Computed values

Calculations on the reaction O-H* + Hf(NMe2)4 → O-Hf(NMe2)3* + HNMe2 (Hf(NMe2)4 = tetrakis(dimethylamido)hafnium) at a full inhibitor layer of 1,2-ethanedithiol (bound by ethanedithiol + OH* → C2H5S2* + H2O; 3.3 per nm²) on amorphous HfO₂ with 6.7×10¹⁴ OH/cm² (1.19 nm² supercell, gas pressure 10 Pa) with transition-state theory on HSE06-D3(BJ)//r2SCAN+rVV10 (remark: not checked against measurements; a surface atom is drawn up, over an unknown barrier; from a constrained structure, not a true saddle; one patch of a glass that a learned potential made; with estimated vibrations) yield a log10(r_net / s⁻¹) per site at 150 °C, competing reactions neglected of -14.9, a log10(r_net / s⁻¹) per site at 250 °C, competing reactions neglected of -13.1 and a log10(r_net / s⁻¹) per site at 350 °C, competing reactions neglected of -11.8.